Simulation summary

B3LYP-D4/C-PCM predicts that the first transition state in the aqueous oxidation of the Ge-S bond of GeH2(OH)-SGeH3 (a cluster model of GeS2) by H2O2 (3 further explicit waters, etchant at 1 mol/L, multistep oxidation; at this point: S-O forms and O-O breaks) has a Ge–S(leaving group) distance of 2.290 Å and an abs(ν_imag) of 447 cm⁻¹.